Simulation summary

Task: estimate the DFT (PBEsol) result for tetragonal Ge1 Sn1 (I4̄m2).
Answer: atomic volume 22.5 Å³/atom

Q: What does HSE06 hybrid DFT give for a 2D sheet of Br4 Cu1 Ga1?
A: The electron affinity (EA) is 4.58 eV.